amorphous mixed oxide of indium, gallium and zinc in the atomic proportions 5:1:3, Ga atom (neighbours O at 1.90, 1.92, 1.96 and 1.99 Å; H at 1.74 Å; nearest metal In at 3.07 Å; 1.74 Å from the defect) at an O vacancy holding one H (charge +1; as H on metal; the missing O was bonded to 3 In and 1 Ga; nearest metals Ga at 1.8 Å, In at 2.2 Å, In at 2.3 Å, In at 2.3 Å and In at 3.4 Å)
functional: HSE06 on r²SCAN geometries
remark: such values missed their lab check; a learned potential made the glass; the sign means little, as η is near 1
⁷¹Ga quadrupole coupling constant (C_Q): -23.0 MHz
asymmetry parameter of the nuclear quadrupole interaction: 0.92

amorphous In-Ga-Zn oxide (In:Ga:Zn = 1:3:2), Ga atom (bonded to 4 O; 3.98 Å from the defect) at an O vacancy holding two H (charge +2; as one H on metal and a hydroxyl; the missing O was bonded to 2 Ga and 1 Zn; nearest metals Ga at 1.7 Å, Zn at 1.9 Å, Ga at 2.5 Å, Ga at 3.1 Å and In at 3.5 Å)
functional: r2SCAN
remark: such values missed their lab check; a learned potential made the glass
⁷¹Ga quadrupole coupling constant (C_Q): 9.3 MHz
asymmetry parameter of the nuclear quadrupole interaction: 0.56

amorphous Ga2O3, Ga atom (bonded to 4 O at 1.86 to 1.90 Å) (the lower in coupling of 2 such), defect-free, quenched sample 3
functional: r²SCAN with semicore states
remark: such values missed their lab check; a learned potential made the glass; the sign means little, as η is near 1
⁷¹Ga quadrupole coupling constant (C_Q): -18.5 MHz

amorphous Ga-Zn oxide (Ga:Zn = 1:5), Ga atom (bonded to 4 O; 2.95 Å from the defect) at an O vacancy holding two H (charge 0; as two H on metals; the missing O was bonded to 2 Ga and 1 Zn; nearest metals Ga at 1.7 Å, Zn at 1.9 Å, Ga at 2.9 Å, Zn at 3.4 Å and Zn at 3.6 Å)
functional: LAK on r²SCAN geometries
remark: such values missed their lab check; a learned potential made the glass; includes a lasting rearrangement of the glass; the sign means little, as η is near 1
⁷¹Ga quadrupole coupling constant (C_Q): 15.0 MHz

a-InGaO (In:Ga = 1:2), Ga atom (bonded to 4 O; 3.66 Å from the defect) at an O vacancy (charge 0; the missing O was bonded to 4 In; nearest metals In at 1.9 Å, In at 2.1 Å, In at 2.2 Å, Ga at 3.3 Å and In at 3.6 Å)
functional: r2SCAN
remark: such values missed their lab check; a learned potential made the glass
⁷¹Ga quadrupole coupling constant (C_Q): 19.7 MHz
asymmetry parameter of the nuclear quadrupole interaction: 0.43

amorphous InGaZnO4 of low density (5.53 g/cm³), Ga atom (with a share of the trapped electrons; neighbours O at 1.87, 1.87 and 1.93 Å; nearest metal In at 2.59 Å; 1.82 Å from the defect) at an O vacancy (charge 0; the missing O was bonded to 3 In and 1 Ga; nearest metals In at 1.5 Å, Ga at 1.8 Å, In at 2.6 Å, In at 2.7 Å and Ga at 3.2 Å)
functional: LAK on r²SCAN geometries
remark: such values missed their lab check; a learned potential made the glass; includes a lasting rearrangement of the glass
⁷¹Ga quadrupole coupling constant (C_Q): -23.4 MHz
asymmetry parameter of the nuclear quadrupole interaction: 0.57

amorphous mixed oxide of indium, gallium and zinc in the atomic proportions 2:2:1, Ga atom (bonded to 5 O at 1.88 to 2.02 Å), sample 7, generated by quenching, no defect introduced
functional: r2SCAN
remark: such values missed their lab check; a learned potential made the glass
⁷¹Ga quadrupole coupling constant (C_Q): 7.6 MHz
asymmetry parameter of the nuclear quadrupole interaction: 0.78

amorphous mixed oxide of indium, gallium and zinc in the atomic proportions 1:3:6, Ga atom (bonded to 4 O at 1.83 to 1.86 Å), sample 4, generated by quenching, no defect introduced
functional: r²SCAN with semicore states
remark: such values missed their lab check; a learned potential made the glass
⁷¹Ga quadrupole coupling constant (C_Q): 20.0 MHz

amorphous mixed oxide of indium, gallium and zinc in the atomic proportions 4:2:3, Ga atom (bonded to 4 O; 3.26 Å from the defect) at an O vacancy (charge +2; the missing O was bonded to 2 In, 1 Ga and 1 Zn; nearest metals Zn at 2.0 Å, In at 2.2 Å, Ga at 2.3 Å, In at 2.6 Å and Zn at 3.1 Å)
functional: LAK on r²SCAN geometries
remark: such values missed their lab check; a learned potential made the glass
⁷¹Ga quadrupole coupling constant (C_Q): 20.5 MHz

amorphous In-Ga-Zn oxide (In:Ga:Zn = 3:1:2), Ga atom (bonded to 5 O; to 4 O without the defect; 3.12 Å from the defect) at an O vacancy holding two H (charge +2; as one H on metal and a hydroxyl; the missing O was bonded to 2 In, 1 Ga and 1 Zn; nearest metals In at 2.0 Å, In at 2.2 Å, Ga at 2.2 Å, Zn at 2.9 Å and Ga at 3.4 Å)
functional: r2SCAN
remark: such values missed their lab check; a learned potential made the glass
⁷¹Ga quadrupole coupling constant (C_Q): 23.7 MHz
asymmetry parameter of the nuclear quadrupole interaction: 0.16

a-GaZnO (Ga:Zn = 5:1), Ga atom (bonded to 4 O at 1.84 to 1.94 Å), sample 2, generated by quenching, no defect introduced
functional: HSE06 on r²SCAN geometries
remark: such values missed their lab check; a learned potential made the glass
⁷¹Ga quadrupole coupling constant (C_Q): 18.9 MHz

amorphous mixed oxide of indium, gallium and zinc in the atomic proportions 1:2:1, Ga atom (bonded to 5 O; 3.01 Å from the defect) at interstitial H (charge +1; as a hydroxyl; nearest metals In at 2.5 Å, Ga at 2.5 Å, In at 2.6 Å, Ga at 3.0 Å and Ga at 3.0 Å)
functional: LAK on r²SCAN geometries
remark: such values missed their lab check; a learned potential made the glass; includes a lasting rearrangement of the glass
⁷¹Ga quadrupole coupling constant (C_Q): 9.4 MHz

amorphous mixed oxide of indium, gallium and zinc in the atomic proportions 2:1:1, Ga atom (bonded to 4 O; 3.14 Å from the defect) at interstitial H (charge +1; as a hydroxyl; nearest metals Zn at 2.4 Å, Ga at 2.5 Å, In at 2.7 Å, Zn at 2.8 Å and Ga at 3.1 Å)
functional: HSE06 on r²SCAN geometries
remark: such values missed their lab check; a learned potential made the glass; the sign means little, as η is near 1
⁷¹Ga quadrupole coupling constant (C_Q): -19.8 MHz

amorphous mixed oxide of indium, gallium and zinc in the atomic proportions 2:3:1, Ga atom (bonded to 4 O; to 5 O without the defect; 1.99 Å from the defect) at an O vacancy (charge 0; the missing O was bonded to 1 In and 3 Ga; nearest metals In at 1.8 Å, Ga at 2.0 Å, Ga at 2.3 Å, Ga at 2.3 Å and Zn at 3.5 Å)
functional: r2SCAN
remark: such values missed their lab check; a learned potential made the glass
⁷¹Ga quadrupole coupling constant (C_Q): -25.8 MHz
asymmetry parameter of the nuclear quadrupole interaction: 0.31

amorphous mixed oxide of indium, gallium and zinc in the atomic proportions 2:1:2, Ga atom (bonded to 4 O; 2.58 Å from the defect) at an O vacancy (charge +2; the missing O was bonded to 1 In and 2 Ga; nearest metals Ga at 2.6 Å, In at 2.7 Å, Ga at 2.8 Å, Zn at 3.3 Å and Ga at 3.3 Å)
functional: LAK on r²SCAN geometries
remark: such values missed their lab check; a learned potential made the glass
⁷¹Ga quadrupole coupling constant (C_Q): 38.6 MHz

amorphous mixed oxide of indium, gallium and zinc in the atomic proportions 1:1:4, Ga atom (bonded to 4 O; 3.74 Å from the defect) at interstitial H (charge -1; as H on metal; nearest metals In at 1.8 Å, Ga at 2.4 Å, Zn at 2.6 Å, Zn at 2.7 Å and Ga at 3.3 Å)
functional: HSE06 on r²SCAN geometries
remark: such values missed their lab check; a learned potential made the glass; usually not the lowest form at this charge
⁷¹Ga quadrupole coupling constant (C_Q): 10.2 MHz

a-InGaO (In:Ga = 1:5), Ga atom (bonded to 4 O; 2.63 Å from the defect) at an O vacancy holding two H (charge +2; as one H on metal and a hydroxyl; the missing O was bonded to 3 Ga; nearest metals Ga at 2.0 Å, Ga at 2.2 Å, Ga at 2.6 Å, Ga at 3.2 Å and Ga at 3.4 Å)
functional: LAK on r²SCAN geometries
remark: such values missed their lab check; a learned potential made the glass
⁷¹Ga quadrupole coupling constant (C_Q): 14.4 MHz

amorphous In-Ga oxide (In:Ga = 1:1), Ga atom (bonded to 4 O at 1.82 to 1.87 Å) (the highest in coupling of 3 such), defect-free, quenched sample 4
functional: HSE06 on r²SCAN geometries
remark: such values missed their lab check; a learned potential made the glass
⁷¹Ga quadrupole coupling constant (C_Q): 18.8 MHz

a-GaZnO (Ga:Zn = 1:1), Ga atom (neighbours O at 1.77, 1.80 and 1.81 Å; nearest metal Zn at 2.93 Å; 2.48 Å from the defect) at an O vacancy (charge +2; the missing O was bonded to 1 Ga and 3 Zn; nearest metals Ga at 2.5 Å, Zn at 2.6 Å, Zn at 2.7 Å, Zn at 2.8 Å and Ga at 3.6 Å)
functional: HSE06 on r²SCAN geometries
remark: such values missed their lab check; a learned potential made the glass; includes a lasting rearrangement of the glass
⁷¹Ga quadrupole coupling constant (C_Q): 61.8 MHz
asymmetry parameter of the nuclear quadrupole interaction: 0.20

amorphous mixed oxide of indium, gallium and zinc in the atomic proportions 1:1:2, Ga atom (bonded to 4 O at 1.80 to 1.88 Å), sample 4, generated by quenching, no defect introduced
functional: LAK on r²SCAN geometries
remark: such values missed their lab check; a learned potential made the glass
⁷¹Ga quadrupole coupling constant (C_Q): -13.7 MHz

amorphous mixed oxide of indium, gallium and zinc in the atomic proportions 2:1:3, Ga atom (bonded to 4 O at 1.85 to 1.86 Å), sample 1, generated by quenching, no defect introduced
functional: HSE06 on r²SCAN geometries
remark: such values missed their lab check; a learned potential made the glass
⁷¹Ga quadrupole coupling constant (C_Q): -5.6 MHz

amorphous mixed oxide of indium, gallium and zinc in the atomic proportions 4:1:1, Ga atom (bonded to 6 O at 1.88 to 2.30 Å), sample 4, generated by quenching, no defect introduced
functional: LAK on r²SCAN geometries
remark: such values missed their lab check; a learned potential made the glass
⁷¹Ga quadrupole coupling constant (C_Q): -22.3 MHz

amorphous mixed oxide of indium, gallium and zinc in the atomic proportions 3:1:1, Ga atom (bonded to 4 O; 3.44 Å from the defect) at an O vacancy (charge +2; the missing O was bonded to 2 In and 2 Zn; nearest metals Zn at 2.2 Å, In at 2.4 Å, In at 2.5 Å, Zn at 2.7 Å and Ga at 3.4 Å)
functional: r2SCAN
remark: such values missed their lab check; a learned potential made the glass; the sign means little, as η is near 1
⁷¹Ga quadrupole coupling constant (C_Q): -9.0 MHz
asymmetry parameter of the nuclear quadrupole interaction: 0.93